Simulation summary

gaseous CF3OCH3 (name: methyl trifluoromethyl ether) was studied in binary-encounter-Bethe (BEB) theory on Hartree-Fock orbitals with an ωB97M-V threshold (remark: not checked against measurements), where its incident electron energy at maximum ionization cross section equals 112 eV. gaseous HNEtMe (name: ethylmethylamine) was studied in binary-encounter-Bethe (BEB) theory on Hartree-Fock orbitals with an ωB97M-V threshold (remark: not checked against measurements), where its incident electron energy at maximum ionization cross section equals 76 eV.